{"formula": "MnCo₂Cu₂Be₂Ga", "sg": "P4/mmm", "xc": "DFT-r2SCAN", "elastic shear modulus [GPa]": 100, "E-modulus [GPa]": 247}
{"formula": "ZrTa₂O₆", "sg": "P2₁/c", "xc": "DFT-HSE06", "theoretical smallest direct gap [eV]": 1.24, "mass density [g cm⁻³]": 8.50, "E_compound − E_competing phases [meV atom⁻¹]": 50}
{"formula": "CuMgCrTe₃", "sg": "P6̄c2", "xc": "r2SCAN+rVV10", "theoretical energy band gap [eV]": 0.18}
{"formula": "GeSbAsSe₅", "sg": "P2₁", "xc": "r2SCAN+rVV10", "mass density [g cm⁻³]": 5.15, "E_compound − E_competing phases [meV atom⁻¹]": 15, "cohesion energy [eV/atom]": 3.16}
{"formula": "YCo3B2", "sg": "P6/mmm", "xc": "DFT-r2SCAN", "elastic shear modulus [GPa]": 139, "E-modulus [GPa]": 341}
{"formula": "Cs6Ti7Te14", "sg": "R-3", "xc": "DFT-r2SCAN", "remark": "the magnetic order is undecided", "maximum local magnetic moment [Bohr magnetons]": 0.93, "μ_0M_s [T]": 0.08, "abs((N_↑ − N_↓)/(N_↑ + N_↓)) at EF [%]": 100, "energy gain of the FM state over the most stable alternative spin configuration [meV per magnetic atom]": 0.0}
{"formula": "CaNiSnN2", "sg": "P21/m", "xc": "DFT-r2SCAN", "remark": "the magnetic order is undecided", "maximum local magnetic moment [Bohr magnetons]": 0.84, "μ_0M_s [T]": 0.12, "abs((N_↑ − N_↓)/(N_↑ + N_↓)) at EF [%]": 59}
{"formula": "LiV₂F₆", "sg": "P321", "xc": "r2SCAN+U", "maximum local magnetic moment [Bohr magnetons]": 2.17, "μ_0M_s [T]": 0.58, "energy gain of the FM state over the most stable alternative spin configuration [meV per magnetic atom]": 11}